First-principles data

C (space group Fd-3m), B on C's site next to N on C's site, charge -1, Cs symmetry / r2SCAN / average distance between the defect N atom and 2 neighboring C atoms: 1.451 Å / B-N bond distance at the defect site: 1.517 Å / net integrated spin magnetization: 1 Bohr magnetons